Cs2HgBrCl3 (Immm) by r²SCAN+rVV10 → n-type DOS effective mass 0.65 m_e, effective density of states at the conduction band edge at 300 K 1.3e+19 per cm³, energy distance from the lowest conduction band to the next 3.17 eV, hole effective mass 0.53 m_e, valence band DOS mass 1.4 m_e, N_v at 300 K 4.4e+19 per cm³
Sc6UO12 (R-3, rhombohedral) by r²SCAN → n-type DOS effective mass 21 m_e, effective density of states at the conduction band edge at 300 K 2.5e+21 per cm³, energy distance from the lowest conduction band to the next 0.71 eV, hole effective mass 3.2 m_e, valence band DOS mass 10 m_e, N_v at 300 K 8e+20 per cm³